crystal & symmetry & functional & result \\
\hline
InVF$_{2}$ & R$\bar{3}$m & HSE06 & max. abs. magnetic moment per V atom (within atomic spheres) 2.28 Bohr magnetons \\
MnBPO$_{4}$(OH)$_{2}$ & P3$_{2}$21 & HSE06 & max. abs. magnetic moment per Mn atom (within atomic spheres) 4.33 Bohr magnetons \\